DFT results

When an O atom (bonded to 1 In and 3 Zn; 3.56 Å from the defect) at an O vacancy (charge +2; the missing O was bonded to 1 In, 1 Ga and 1 Zn; nearest metals In at 2.3 Å, Zn at 2.4 Å, Ga at 2.8 Å, In at 3.1 Å and Ga at 3.4 Å) in low-density a-InGaZnO4 (ρ = 5.24 g/cm³) is calculated with LAK on r²SCAN geometries (remark: such values missed their lab check; a learned potential made the glass), the ¹⁷O NMR quadrupolar coupling parameter C_Q is 3.19 MHz.
When the Zr-Na pair (Zr_Si–Na_i) in quartz (SiO2) (P3_221, No. 154) (defect charge of +1) is calculated with DFT (r2SCAN) (remark: such values missed their lab check), the Si 2p initial-state CLS (binding-energy scale, perfect-crystal reference) of one atom at a distance of 4.1 Å from the defect centre is 1.03 eV, the O 1s initial-state CLS (binding-energy scale, perfect-crystal reference) of one atom at a distance of 4.2 Å from the defect centre is 0.99 eV and the Si 2p initial-state CLS (binding-energy scale, perfect-crystal reference) of one atom at a distance of 4.3 Å from the defect centre is 0.99 eV.
We ran ωB97X-D3(BJ) on gaseous MoCp⁺ (triplet, cation of: (cyclopentadienyl)molybdenum) and found that its shortest Mo–C bond length (central atom to ligand) is 2.142 Å and its longest Mo(center)–C(ligand) distance is 2.266 Å.
We ran ωB97M-V/SMD//B3LYP-D4 with no outer waters on Bi(C2H6O7P2)(H2O)6⁺ (aq) (dodecahedral, singlet, ligand bound by 2 phosphoryl O, protonated at alcohol O and phosphoryl O ×2; ligand, in any protonation state: 1-hydroxyethane-1,1-diphosphonate) and found that its partial charge on Bi from IAO population analysis is 1.81 e, its intrinsic atomic orbital charge on the 1-hydroxyethane-1,1-diphosphonate ligand is -1.38 e, its IAO group charge averaged over the water ligands is 0.10 e and its net atomic charge of the most positive H from IAO population analysis is 0.437 e.
When the N adatom on Ru(0001) (nitrogen overlayer of 5.2 atoms/nm² (3 per cell), most loosely bound atom at its most stable binding site, others left adsorbed) is calculated with rev-vdW-DF2, the lowest of the three N normal-mode frequencies in a rigid host is 469 cm-1, the median of the three nitrogen vibration frequencies in the rigid-lattice approximation is 471 cm-1 and the N vibrational frequency (highest of three modes, frozen lattice) is 579 cm-1.
We ran r²SCAN+rVV10 on rescaled r²SCAN geometries on B bound to the Rh vacancy in RhAl (Pm-3m, No. 221) (8 Al and 6 Rh around the boron atom) (remark: not checked against measurements) and found that its vacancy trapping energy of interstitial boron neglecting zero-point energy (positive when trapping is favorable) is 1.55 eV and its energy released when the vacancy captures an interstitial B atom (positive if exothermic, with r²SCAN zero-point correction) is 1.64 eV.
We ran DFT-PBEsol on LuIrSi (Pnma, No. 62) (DFT-r2SCAN optimised structure, b_0 < a_0 < c_0) and found that its resistivity–mean free path product for transport along a, constant-λ approximation is 39.3 ×10⁻¹⁶ Ω m², its ρ₀λ product along b (constant mean free path approximation) is 22.9 ×10⁻¹⁶ Ω m², its ρλ along the c axis at constant λ is 30.0 ×10⁻¹⁶ Ω m² and its ρ_0λ from the directionally averaged conductivity in the constant-mean-free-path approximation is 29.3 ×10⁻¹⁶ Ω m².
When a neutral P atom interacting with a neutral Sc atom in vacuum (energies in the center-of-mass system, collision at zero impact parameter, lowest state found) is calculated with scalar-relativistic r²SCAN (remark: not checked against measurements), the turning-point distance for a collision energy of 1 eV is 1.685 Å, the turning-point distance for a collision energy of 3 eV is 1.610 Å, the turning-point distance for a collision energy of 10 eV is 1.428 Å, the turning-point distance for a collision energy of 30 eV is 1.196 Å, the turning-point distance for a collision energy of 100 eV is 0.938 Å and the turning-point distance for a collision energy of 300 eV is 0.687 Å.
When a free-standing (100) slab of polar orthorhombic (Pca21) Hf0.5Zr0.5O2 with 6 cation layers (polar axis: c, ordering: alternate Hf and Zr planes, adsorbates: none) is calculated with LDA on r²SCAN+rVV10 geometries (remark: not checked against measurements), the surface formation energy (mean of both faces) is 1.82 J m-2, the relative energy with the bulk monoclinic (P21/c) phase set to zero is 526.6 meV per cation, the total energy of the corresponding bulk phase relative to the bulk m-phase (P21/c) is 43.3 meV per cation and the vacuum level offset ΔE_vac (positive polar face minus negative polar face) is -0.18 eV.
We ran DFT-PBEsol on Se replacing C (Se_C) in 3C-SiC (defect charge of +2) and found that its onsite force constant Φ_ii of the selenium atom along any direction is 20.7 eV/Å².
When Li at an interstitial site (Li_i) in GaN (charge +1, atom: Ga with 4 N at 1.89 to 2.01 Å and 1 Li at 2.32 Å, 2.3 Å from the defect) is calculated with DFT (r2SCAN), the ground-state partial charge on gallium from Bader analysis is 1.57 e and the Bader charge difference Δq of Ga (defective minus pristine crystal) is -0.04 e.
When the gas-phase reaction SiF(OH)3 → Si(OH)3 + F is calculated with CCSD(T)//PBE0-D3(BJ), the bond dissociation enthalpy (BDE) at 298 K is 688.0 kJ/mol.
We ran LAK + Boltzmann transport with a constant mean free path on YWC2 (Pnma) (r2SCAN structure, axes b < a < c) (remark: the same calculation in r2SCAN missed its lab check; the mean Hall coefficient's sign depends on the scattering that is assumed; so anisotropic that a polycrystal's value can lie far from the mean) and found that its Hall carrier concentration n_H at 295 K (from the magnitude of the mean R_H) is 2.63 ×10²² cm⁻³ and its Hall mobility at 295 K normalized to a 1 nm mean free path is 1.08 cm2/V·s.
When Ti on Li's site in ferroelectric LiTaO3 (R3c) is calculated with G0W0 from r²SCAN + r²SCAN relaxation energies (remark: less sure for a partly filled d or f shell; the host's gap is unsure; not converged with the cell's size; not checked against measurements), the transition level ε(3+/2+) measured from the VBM is 3.97 eV.
We ran ωB97M-V/SMD//B3LYP-D4 on the aqueous cleavage of the Si-O bond of Si(OH)3-OSiH3 (a cluster model of SiO2) by OH⁻ (2 further explicit waters, etchant at 1 mol/L, associative path) (remark: this method missed its lab check) and found that its reactant complex (RC) electronic energy relative to infinitely separated reactants is -89.6 kJ/mol, its electronic energy of the Si–O bond-forming first transition state with respect to the separated reactants is -42.8 kJ/mol, its electronic energy of INT (adduct) relative to infinitely separated reactants is -84.5 kJ/mol, its electronic energy of TS2 (Si-O bond cleavage) relative to the separated reactants is -58.9 kJ/mol and its ΔE_elec of the product complex vs. separated reactants is -95.4 kJ/mol.
When a W vacancy in a stack of amorphous Al2O3 between W(110) electrodes with 6.2 more O per nm² (in the electrode's outer plane at interface 1, at a site bonded to 2 O + 6 W, 8.8×10¹³ per cm²) is calculated with LAK (remark: one site in one model; includes a wider rearrangement of the stack; not checked against measurements), the formation energy at the electrode's Fermi level (against bcc W) is 0.79 eV.
We ran r²SCAN+rVV10 on the etch step (*Ge)SiF3 → *GeF + SiF2(g) (SiF2 leaving; once the site has reacted with 2 F2; Ge in place of two of the site's Si neighbours) on F-terminated Si(100)-(2×1), one F per dimer atom (surface unit cell of 1.18 nm²) (remark: this method missed its lab check on barriers; other bonds change too; the products lie above the transition state; the saddle covers only part of the step) and found that its activation energy E_a is 2.98 eV and its overall barrier including desorption (largest rise from any state to a later one) is 3.50 eV.
We ran DFT-PBEsol on Ta lattice sites left vacant at random in TaN (Fm-3m, No. 225) (defect-to-lattice-site ratio 2.9:100, corresponding to 6% of the tantalum positions) (remark: the perfect host distorts too) and found that its g(E_F), electronic density of states per atom at the Fermi level is 0.31 states/(eV atom).
We ran harmonic transition-state theory on r²SCAN+rVV10//rev-vdW-DF2 on the surface reaction HCN_ads → CH_ads + N_ads on IrAl(110), Al/Ir termination (remark: the same calculation in rev-vdW-DF2 missed its lab check on barriers) and found that its decadic logarithm of the forward rate coefficient in s⁻¹ at 200 °C is -3.6, its decadic logarithm of the forward rate coefficient in s⁻¹ at 300 °C is -0.7, its decadic logarithm of the forward rate coefficient in s⁻¹ at 400 °C is 1.3, its log10 of the reverse reaction rate per site in s⁻¹ at unit coverages and 300 °C is 2.3 and its log10 γ at 300 °C, γ = reaction probability per gas-surface collision is -4.3.
When a neutral Sc atom interacting with a neutral Au atom in vacuum (energies in the center-of-mass system, collision at zero impact parameter, lowest state found) is calculated with scalar-relativistic r²SCAN (remark: not checked against measurements), the turning-point distance for a collision energy of 1000 eV is 0.637 Å and the turning-point distance for a collision energy of 3000 eV is 0.4522 Å.
When gaseous Mo(CO)3(CNMe) (name: tricarbonyl(methyl isocyanide)molybdenum) is calculated with ωB97M-V//ωB97X-D3(BJ), the spin degeneracy of the electronic ground state is 1.
We ran PBE0-D3(BJ)//ωB97X-D3(BJ) on the gas-phase ion-pair formation e⁻ + Fe(OH) → Fe⁺ + OH⁻ + e⁻ (remark: not checked against measurements; a ground state's spin is unsure) and found that its thermodynamic energy threshold E_thr at 0 K is 9.59 eV.
When the gas-phase reaction CHCCHCCCHCHO → CHCCHCCCH + HCO is calculated with rev-vdW-DF2//PBE0-D3(BJ) (remark: not checked against measurements), the reaction enthalpy Δ_rH at T = 298 K is 337.4 kJ/mol.
We ran optB88-vdW//r²SCAN+rVV10 on an inhibitor layer of benzaldehyde (bound by benzaldehyde → C7H5O* + ½ H2) on bare Mo(110) slab (1.54 nm² surface unit cell) (remark: r2SCAN+rVV10 missed its lab check on layers' densities and losses) and found that its differential adsorption reaction energy per molecule, 0 → 0.7 molecules/nm² (negative = exothermic) is -3.48 eV, its differential adsorption reaction energy per molecule, 0.7 → 1.3 molecules/nm² (negative = exothermic) is -3.33 eV, its differential adsorption reaction energy per molecule, 1.3 → 2 molecules/nm² (negative = exothermic) is -3.15 eV and its differential adsorption reaction energy per molecule, 2 → 2.6 molecules/nm² (negative = exothermic) is -1.78 eV.
When the gas-phase dissociative ionization e⁻ + nBu → C2H5⁺ + C2H4 + 2 e⁻ (parent molecule: butyl radical) is calculated with PBE0-D3(BJ)//ωB97X-D3(BJ) (remark: not checked against measurements), the thermodynamic energy threshold E_thr at 0 K is 9.25 eV.
We ran RPBE on rescaled r²SCAN geometries on a free-standing 0.95 nm diameter [010] nanowire of TiSi2 (Fddd) (with a the shortest axis and c the longest, 42 atoms per repeat, as Ti14Si28, 300 K, current along the wire) (remark: not checked against measurements; partly reconstructed from the ideal cut) and found that its ballistic conductance is 3.49 G₀, its ballistic conductance per unit area is 0.372 ×10¹⁵ S/m², its ballistic conductance per area normalized to the bulk value is 0.635 and its conductivity relative to bulk at the same constant relaxation time is 0.228.
We ran hybrid DFT (HSE06) on amorphous In-Ga-Zn-O (In:Ga:Zn = 1:3:2) (remark: a learned potential made the glass) and found that its In character of the lowest unoccupied state is 13 %, its Ga character of the lowest unoccupied state is 20 %, its Zn character of the lowest unoccupied state is 16 % and its O character of the lowest unoccupied state is 51 %.
We ran DFT-PBEsol on interstitial O in a stack of monoclinic HfO2(001) between TaC(001) electrodes (2.6 Å from the electrode's outer plane at interface 1, 7.5×10¹³ per cm²) (remark: one site in one model; the defect moves or rebonds away from this site; includes a wider rearrangement of the stack; only its sign was checked against measurements) and found that its electron barrier shift (positive for an increase in effective work function) is 0.29 eV.
When an isolated pair of neutral As and Cs atoms (lowest electronic state found, relative to the separate atoms) is calculated with scalar-relativistic r²SCAN (remark: not checked against measurements), the energy relative to the separated atoms at R = 0.7 Å is 881.7 eV, the energy relative to the separated atoms at R = 0.8 Å is 536.0 eV, the energy relative to the separated atoms at R = 0.9 Å is 334.2 eV, the energy relative to the separated atoms at R = 1 Å is 217.0 eV, the energy relative to the separated atoms at R = 1.1 Å is 145.6 eV and the energy relative to the separated atoms at R = 1.2 Å is 99.44 eV.
When a perovskite cell of 4 SrTiO3 units with 1 of its titanium atoms replaced by zirconium ((110)-oriented film under +2% biaxial strain, space group P1, pseudocubic setting with a ≤ b) is calculated with PBEsol on r²SCAN+rVV10 geometries (remark: not checked against measurements; for one orientation of the dopants), the mean Born dynamical charge of strontium in the a direction is 2.50 e, the mean Sr BEC along b is 2.52 e, the average dynamical effective charge of strontium in the c direction is 2.59 e, the mean Born dynamical charge of zirconium in the a direction is 6.53 e, the mean Zr BEC along b is 6.45 e and the average dynamical effective charge of zirconium in the c direction is 6.43 e.
We ran RPBE on an N dangling bond (backed by two Ga and one Al) near the interface of Si3N4 on the polar faces of Al0.25Ga0.75N (1.0 Å into the Al0.25Ga0.75N from interface 2, the N face, (000-1), of Al0.25Ga0.75N against Si3N4, total charge 0, reaction: N• + H2 → N-H + H) (remark: one path at one site in one model; the bonds that change differ from those named; the released atom ends up bonded, not free; an end point may not be fully relaxed; the path dips below its start; the path dips below its end; not checked against measurements) and found that its reaction energy ΔE_r (E_FS − E_IS) is -0.05 eV.
We ran HSE06//r²SCAN+rVV10 on the reaction 1/2 H2(g) → H(surface) on monolayer MoS2, after adsorbing 2.9 H per nm² (1.40 nm² cell) (remark: not checked against measurements) and found that its mean energy change of the reaction on going from zero to this coverage is 1.58 eV and its mean ΔE_rxn from 1.4 nm⁻² up to this coverage is 1.63 eV.